With r2SCAN+rVV10, we obtain for DMAC (AlMe2Cl) on bare InP(110) (undissociated, 0.68 molecules/nm²) a shortest interfacial Cl-In bond, adsorbate Cl to substrate In of 2.65 Å, a shortest interfacial Al-P bond, adsorbate Al to substrate P of 2.44 Å, a largest adsorption-induced change in Al-Cl bond length of 0.168 Å and a largest adsorption-induced change in Al-C bond length of 0.046 Å. Calculations on Si₂Cl₆ adsorbed on bare bixbyite-structured In₂O₃(111) (undissociated, 0.56 molecules/nm²) with r2SCAN+rVV10 (remark: at best metastable, as a reacted form is lower in r2SCAN+rVV10) yield a shortest interfacial Cl-In bond, adsorbate Cl to substrate In of 2.97 Å, a largest-magnitude change in Si-Si bond length on adsorption (signed) of 0.035 Å and a largest adsorption-induced change in Si-Cl bond length of 0.034 Å.